Computed values

hexagonal GaN [P6₃mc], slip by 1/3[1̄21̄0] on the (101̄0) plane, interplanar spacing at the slip plane 1.83 Å, 2% biaxial compressive strain in the slip plane by LDA on r²SCAN geometries (remark: not checked against measurements) → unstable stacking-fault energy, relaxed only along the normal 2313 mJ/m²
zinc-blende InP [F-43m], B on P's site by hybrid DFT (HSE06) → shortest B–In separation, defect charge 0 2.26 Å, B off-site displacement, q = 0 0.09 Å, shortest B–In separation, defect charge -1 2.26 Å, B off-site displacement, q = -1 0.04 Å, shortest B–In separation, defect charge -2 2.24 Å, B off-site displacement, q = -2 0.03 Å
a-InGaZnO (In:Ga:Zn = 2:2:1), O atom (neighbours Ga at 1.84 Å (which has 4 O), Zn at 1.94 Å (4 O), Ga at 1.97 Å (5 O)), quenched, defect-free, sample ID 2 by HSE06 ΔSCF on r²SCAN geometries (remark: not checked against measurements; a learned potential made the glass) → oxygen 1s core-level binding energy minus its mean value in the film without defects -0.18 eV
SiO₂ (amorphous, Si:OH = 6:1, model formula Si₃₆O₇₅H₆), one Ne atom, diffusion bottleneck in one simulation cell, ring of 7 Si + 7 O, center 2.01 Å from the nearest unperturbed host atom, closest contact d(Ne–H) = 2.16 Å by transition-state theory on r²SCAN+rVV10 (remark: not checked against measurements; the glass is a bond-switching model; uncertain by an order of magnitude or more; a real film may be far more permeable) → log_10 of the 25 °C dilute-gas permeability through that cell, expressed in mol s⁻¹ m⁻¹ Pa⁻¹ -22.2, log_10 of the 200 °C dilute-gas permeability through that cell, expressed in mol s⁻¹ m⁻¹ Pa⁻¹ -19.1, log_10 of the 400 °C dilute-gas permeability through that cell, expressed in mol s⁻¹ m⁻¹ Pa⁻¹ -17.6
Hf₀.₅Zr₀.₅O₂ in the tetragonal P42/nmc structure with Sc replacing 6.25% of the cations, charge-balanced by vacancies on 1.56% of the O sites, in-plane lattice fixed to the polar phase's (001) plane at -3% biaxial strain, most stable orientation of this phase, one Hf₁₅Zr₁₅Sc₂O₆₃ special quasirandom structure by DFT (PBEsol) (remark: the same calculation in r2SCAN+rVV10 missed its lab check) → mean static dielectric constant at fixed strain 43.3, static εzz at fixed strain (z along both the film normal and the fourfold axis) 19.7, ε_min^S (static, smallest principal value) 19.7, intermediate principal value of the clamped static dielectric tensor 48.6, greatest principal value of the static relative permittivity tensor at zero strain change 61.6
rutile-type TiO₂–SnO₂ superlattice with (100) interfaces, period of 2 + 2 cation planes, relaxed to zero stress, Pc symmetry by r²SCAN+rVV10 (remark: not checked against measurements) → CN_eff(Sn) 6, maximum Sn displacement from the ideal position 0.06 Å, maximum O displacement from the ideal position 0.10 Å
a-InGaZnO (In:Ga:Zn = 1:3:2), O atom (bonded to 2 Ga; 3.53 Å from the defect) at interstitial H (charge -1; as H on metal; nearest metals Ga at 1.6 Å, Ga at 2.5 Å, Zn at 2.8 Å, Zn at 2.9 Å and Zn at 3.4 Å) by DFT (r2SCAN) (remark: such values missed their lab check; a learned potential made the glass; usually not the lowest form at this charge; includes a lasting rearrangement of the glass; the sign means little, as η is near 1) → ¹⁷O quadrupole coupling C_Q (eQV_zz/h) -5.26 MHz, η (EFG) 0.93
WSe₂ (monolayer), recoil ejection of Se from the surface, kick 25° from the outward normal at a random open azimuth to the Se atom, which has 3 Se-W bonds to the surface and is outermost, 1.51 nm² cell at 0 K by r²SCAN molecular dynamics (remark: not checked against measurements; from the kinematics of one elastic head-on hit from behind, so not a sputtering threshold) → binary-collision lower limit on the He ion energy needed for the threshold recoil 34.3 eV, binary-collision lower limit on the Ne ion energy needed for the threshold recoil 9.72 eV, binary-collision lower limit on the Ar ion energy needed for the threshold recoil 7.06 eV, binary-collision lower limit on the Kr ion energy needed for the threshold recoil 6.31 eV, binary-collision lower limit on the Xe ion energy needed for the threshold recoil 6.72 eV, minimum incident electron energy to transfer the threshold recoil energy 191 keV
CoCp2 adsorbed on bare anatase TiO2(101), intact molecule, surface coverage 0.86 nm^-2 by r²SCAN+rVV10 (remark: not checked against measurements; the gap nearly closes, so it's sensitive to the cell and method) → E_slab+ads − E_slab − E_ads,free -1.17 eV
amorphous HfO2 with 6.7 OH per nm², reaction AlMe3 → AlMe2* + Me* (AlMe3 = trimethylaluminium), 1.19 nm² cell by ωB97M-V//r²SCAN+rVV10 (remark: r2SCAN+rVV10 missed its lab check on barriers; one patch of a glass that a learned potential made) → activation barrier from the adsorbed state 0.64 eV, TS energy relative to separated reactants -1.11 eV
*SiH(CH₃)₃ → *Si(CH₃)₃ + *H over Mo(110) by optB88-vdW//rev-vdW-DF2 (remark: not checked against measurements) → reaction energy for separately adsorbed reactants and products -1.29 eV
rutile TiO2 with 1 Mg for Ti and 1 O vacancy in 8 formula units, lowest arrangement found, (101) film clamped to the lattice of RuO2, space group P1 by r²SCAN+rVV10 (remark: not checked against measurements; for one orientation of the dopants) → average Mg bond length 1.976 Å, shortest bond distance involving magnesium 1.955 Å, CN_eff(Mg) 5, maximum Mg displacement from the ideal position 0.12 Å, average Ti bond length 1.923 Å, shortest bond distance involving titanium 1.755 Å
triply charged cation [Ru(C₅H₅N)(H₂O)₅]³⁺ in water, octahedral, doublet, ligand bound by 1 ring N; ligand, in any protonation state: pyridine by B3LYP-D4/C-PCM with no outer waters → bond distance between the ruthenium centre and the N donor in the ligand ring 2.058 Å, shortest Ru–O(water) distance 2.029 Å, maximum Ru–O distance to coordinated water 2.131 Å
H-terminated Si(110) (one H per top-layer Si atom), reaction Si-H* + GeH4 → Si-GeH3* + H2, 1.25 nm² surface unit cell, gas-phase pressure of 10 Pa by transition-state theory on ωB97M-V//r²SCAN+rVV10 (remark: r2SCAN+rVV10 missed its lab check on sticking probabilities; an upper limit) → lg(r_net / s⁻¹) per site, competing pathways excluded, T = 150 °C -29.2, lg(r_net / s⁻¹) per site, competing pathways excluded, T = 250 °C -23.2, lg(r_net / s⁻¹) per site, competing pathways excluded, T = 350 °C -19.0, lg(r_net / s⁻¹) per site, competing pathways excluded, T = 450 °C -16.0
amorphous In-Ga-Zn oxide (In:Ga:Zn = 4:2:3), In atom (neighbours O at 2.01, 2.08, 2.23 and 2.31 Å; H at 1.84 Å; nearest metal Ga at 3.10 Å; 1.84 Å from the defect) at an O vacancy holding two H (charge +2; as one H on metal and a hydroxyl; the missing O was bonded to 3 In; nearest metals In at 2.0 Å, In at 2.2 Å, In at 2.2 Å, Ga at 3.0 Å and Zn at 3.1 Å) by HSE06 ΔSCF on r²SCAN geometries (remark: not checked against measurements; a learned potential made the glass; without the cell's charged background, about 0.2 eV higher per unit of positive charge) → indium 3d core-level binding energy minus its mean value in the film without defects 0.46 eV
bare Cu(111), (cyclopentadienyl)tris(dimethylamido)hafnium adsorbed on a full inhibitor layer of HCOOH (bound by HCOOH → CHO2* + ½ H2; 6.7 per nm²), less one molecule per cell,, 1.48 nm² cell by transition-state theory on r²SCAN+rVV10 (remark: not checked against measurements; the inhibitors move aside, over an unknown barrier; with estimated vibrations) → Arrhenius activation energy Ea,des for desorption of the intact molecule, T = 250 °C 1.02 eV, log10 of the prefactor of molecular desorption in s⁻¹ at 250 °C 19.5, decadic logarithm of the molecular desorption rate constant in s⁻¹ at 150 °C 7.3, decadic logarithm of the molecular desorption rate constant in s⁻¹ at 250 °C 9.7, decadic logarithm of the molecular desorption rate constant in s⁻¹ at 350 °C 11.2
TiN(111), with a full layer of O in the places of the next N, and H on one O in three, WF6 adsorbed, 0.93 nm² cell by r²SCAN+rVV10 (remark: crowded by its periodic images; the adsorbed molecule is an ion) → shift in the slab cell's dipole moment caused by adsorption (positive end towards vacuum counted as positive) -0.93 e Å, adsorbate-induced work function shift 1.82 eV, zero-point energy (ZPE) contribution to the adsorption energy -0.02 eV, adsorption entropy from harmonic vibrational frequencies at 250 °C and 1 bar -143 J/(mol K)
a-Ta₂O₅ with a surface OH coverage of 4.7 per nm², reaction HfCp(OMe)3 → Hf(C5H5)(OMe)2* + OMe* (HfCp(OMe)3 = (cyclopentadienyl)trimethoxohafnium), 1.27 nm² surface unit cell, gas-phase pressure of 10 Pa by transition-state theory on HSE06-D3(BJ)//r²SCAN+rVV10 (remark: r2SCAN+rVV10 missed its lab check on sticking probabilities; crowded by its periodic images; includes a rearrangement of the surface; one patch of a glass that a learned potential made; the product can fall back, so it assumes a further step that takes 1 s; the saddle may be that of another motion; the slab has a lower form; with estimated vibrations) → lg(r_net / s⁻¹) per site, competing pathways excluded, T = 150 °C 1.0, lg(r_net / s⁻¹) per site, competing pathways excluded, T = 250 °C 0.9, lg(r_net / s⁻¹) per site, competing pathways excluded, T = 350 °C -1.7, lg(r_net / s⁻¹) per site, competing pathways excluded, T = 450 °C -4.1
reaction of adsorbed cyclo[CCCH₂CHCHCCH₂CH] with adsorbed O to adsorbed cyclo[CCCH₂CHCHCCHCH] and OH on Rh(111) by optB88-vdW//rev-vdW-DF2 (remark: not checked against measurements) → reaction energy for separately adsorbed reactants and products 0.07 eV
cubic AlRh [Pm3̄m], V_Al–N complex, 4 Al and 1 Rh around N, one Rh hop giving V_Rh + Rh_Al, vacancy E_f included, relative to N in N₂(g) and removed Al in its elemental phase by r²SCAN+rVV10 on rescaled r²SCAN geometries (remark: not checked against measurements) → solution energy E_sol excluding zero-point energy 4.81 eV, ZPE-corrected solution energy (ZPE from r2SCAN) 4.83 eV
clean tungsten (110) surface, reaction HfCl4 → HfCl3* + Cl* at a full inhibitor layer of 1-hexene (bound by BuCHCH2 → C6H11* + ½ H2; 3.4 per nm²), less one molecule per cell,, cell footprint 1.48 nm² by rev-vdW-DF2//r²SCAN+rVV10 (remark: not checked against measurements; the inhibitors move aside, over an unknown barrier) → ΔE, separated reactants → adsorbed products -1.35 eV
removal of OH from gaseous RuF₃(OH) to leave RuF₃ by r²SCAN-D4//ωB97X-D3(BJ) (remark: not checked against measurements; a ground state's spin is unsure) → bond dissociation energy D_0 3.13 eV
indium zinc oxide (amorphous, 1 In per 3 Zn), Zn atom (bonded to 4 O; 3.66 Å from the defect) at an O vacancy holding two H (charge 0; as two H on metals; the missing O was bonded to 3 In and 1 Zn; nearest metals In at 2.1 Å, Zn at 2.1 Å, In at 2.2 Å, In at 2.6 Å and Zn at 2.9 Å) by HSE06 on r²SCAN geometries (remark: such values missed their lab check; a learned potential made the glass) → nuclear quadrupole coupling constant C_Q of ⁶⁷Zn -25.5 MHz
one Re atom on free-standing monolayer 1H-WSe2 with two Se vacancies, one in each face and as close as they can be by rev-vdW-DF2 on r²SCAN+rVV10 geometries (remark: not checked against measurements; leaving the opening costs more) → energy barrier for passing through the monolayer from the landing site 1.18 eV, Eb for penetration through the sheet, from the most stable site 1.28 eV